DFT results

1. monoclinic silver palladium molybdenum oxide AgPdMoO$_5$ (C2/c, no. 15): r2SCAN energy of formation -1.2 eV per atom
2. tetragonal Ba-Cu-Zn-Ga compound Ba$_2$CuZn$_4$Ga$_3$ (P$\bar{4}$m2, no. 115): r2SCAN energy of formation -0.3 eV per atom
3. MnInMoF6 (P-31c): r2SCAN+U energy of formation -2.6 eV per atom
4. MnRh3Al4 (Pmmm): r2SCAN energy of formation -0.9 eV per atom
5. cubic Sc-Mg-Pt-Au compound ScMgPtAu (F$\bar{4}$3m, no. 216): r2SCAN energy of formation -0.9 eV per atom
6. monoclinic Ba$_6$S$_5$Cl (C2/m, no. 12): r2SCAN+rVV10 energy of formation -2.4 eV per atom
7. SrCa3Pb2 (Pmc21): r2SCAN energy of formation -0.7 eV per atom
8. Yb2Zn(SO4)2(TeO3)2 (P-1): r2SCAN energy of formation -2.0 eV per atom
9. monoclinic barium manganese ruthenium oxide BaMn$_2$Ru$_4$O$_{11}$ (C2/c, no. 15): r2SCAN+U energy of formation -1.7 eV per atom
10. rhombohedral rubidium lithium palladium bromide Rb$_2$LiPdBr$_6$ (R$\bar{3}$m, no. 166): r2SCAN+rVV10 energy of formation -1.3 eV per atom
11. orthorhombic Ag-Au-In compound Ag$_3$Au$_3$In$_2$ (Pmmm, no. 47): r2SCAN energy of formation -0.1 eV per atom
12. triclinic GaFrSeS (P$\bar{1}$, no. 2): r2SCAN+rVV10 energy of formation -1.2 eV per atom
13. C10H18O3 (P-1): r2SCAN+rVV10 energy of formation -0.3 eV per atom
14. CaFeRuAs2 (I-4m2): r2SCAN energy of formation -0.6 eV per atom
15. K2Co3F8 (C2/m): r2SCAN+U energy of formation -2.6 eV per atom
16. orthorhombic LiK$_3$As$_2$O$_7$ (C222$_1$, no. 20): r2SCAN energy of formation -1.9 eV per atom
17. tetragonal Hf-Nb-Ni compound HfNbNi$_{14}$ (P4/mmm, no. 123): r2SCAN energy of formation -0.1 eV per atom
18. orthorhombic Cr-Mn-Ru compound CrMnRu$_4$ (Amm2, no. 38): r2SCAN energy of formation 0.0 eV per atom
19. tetragonal calcium manganese rhodium arsenide Ca$_2$MnRh$_4$As$_3$ (P$\bar{4}$m2, no. 115): r2SCAN energy of formation -0.8 eV per atom
20. Ni2Au3Zn4 (C2/m): r2SCAN energy of formation -0.2 eV per atom
21. triclinic FeH$_{10}$P$_4$O$_{16}$ (P$\bar{1}$, no. 2): r2SCAN+U+rVV10 energy of formation -1.7 eV per atom
22. rhombohedral V-W-Rh compound V$_2$WRh$_9$ (R$\bar{3}$m, no. 166): r2SCAN energy of formation -0.4 eV per atom
23. orthorhombic barium vanadium oxide BaVO$_3$ (C222$_1$, no. 20): r2SCAN+U energy of formation -2.9 eV per atom
24. Co2Ga2Sn (P-3m1): r2SCAN energy of formation 0.0 eV per atom